The reaction GaCH3(g) + H* → GaH(CH3)* (insertion in a surface bond) at a surface Ge atom next to Si on H:Si(001)-2×1 (calculated in a cell of 2.36 square nanometers) was studied in r²SCAN+rVV10, where its TS bond length of the new Ga-Ge bond equals 2.91 angstrom, its TS bond length of the new Ga-H bond equals 1.62 angstrom, its saddle-point distance R(Ge···H) of the bond broken in the reaction equals 1.99 angstrom and its lower limit for the imaginary reaction-coordinate frequency of the activated complex equals 547 cm⁻¹.